Simulation summary

Within r2SCAN, CdS(10-10) covered by Be is found to have an interface energy of 0.52 J/m².
Within r2SCAN, BeTe(110) covered by Hf$_2$Ga$_3$ is found to have an interface energy of 0.84 J/m².
GaN(000-1) covered by Sc$_2$Sb was studied in r2SCAN, where its interface energy equals -0.09 J/m².
Within r2SCAN, InGaP$_2$(110) covered by Zr$_5$Ge$_3$ is found to have an interface energy of -0.10 J/m².
AlN(0001) covered by Pd$_5$B$_2$ was studied in r2SCAN, where its interface energy equals 1.81 J/m².
β-Ga$_2$O$_3$(100) covered by ScSe was studied in r2SCAN, where its interface energy equals -3.30 J/m².
Si(001) covered by Ta$_5$Si$_3$, with segregated Se was studied in r2SCAN, where its interface energy equals 1.44 J/m².
Within r2SCAN, AlGaN$_2$(000-1) covered by PdSn$_3$ is found to have an interface energy of 1.77 J/m².
β-Ga$_2$O$_3$(100) covered by OsO$_2$ was studied in r2SCAN, where its interface energy equals 0.69 J/m².
Within r2SCAN, 6H-SiC(000-1) covered by HfW$_2$ is found to have an interface energy of 0.59 J/m².
AlGaN$_2$(10-10) covered by NbPt$_2$ was studied in r2SCAN, where its interface energy equals 2.01 J/m².
Within r2SCAN, α-Ga$_2$O$_3$(11-20) covered by GdB$_2$ is found to have an interface energy of -4.19 J/m².
Within r2SCAN, GaN(10-10) covered by Ni$_2$P is found to have an interface energy of 1.36 J/m².
4H-SiC(0001) covered by HfPd$_3$ was studied in r2SCAN, where its interface energy equals 1.50 J/m².
Within r2SCAN, CdZnTe$_2$(110) covered by Ca$_2$In is found to have an interface energy of -1.63 J/m².
GaAs(110) covered by Ti$_2$Pd was studied in r2SCAN, where its interface energy equals 0.30 J/m².